DFT results

Formula, System, Functional, Distance between the central Sn and the leaving O [Å], new Sn–F bond length [Å], Angle of the new bond relative to the bond to the leaving group [deg]
the first intermediate in the aqueous cleavage of the Sn-O bond of Sn(OH)3-OSn(OH)3 (a cluster model of SnO2) by HF2⁻, "6 further explicit waters, etchant at 1 mol/L, a path on which the metal first binds the new group; at this point: with the bond whole and a new group other than water on the metal", B3LYP-D4/C-PCM, 2.112, 2.039, 89